DFT results

1. a-InGaZnO4 model prepared by cooling at 270 K/ps, Ga atom (bonded to 4 O; 2.54 Å from the defect) at an O vacancy holding one H (charge +1; as H on metal; the missing O was bonded to 1 In and 3 Zn; nearest metals Zn at 1.9 Å, Zn at 2.3 Å, In at 2.6 Å, Zn at 2.9 Å and Ga at 3.2 Å): r2SCAN (remark: such values missed their lab check; a learned potential made the glass; includes a lasting rearrangement of the glass; the sign means little, as η is near 1) quadrupole coupling C_Q of ⁷¹Ga -18.0 MHz, field-gradient asymmetry η 0.95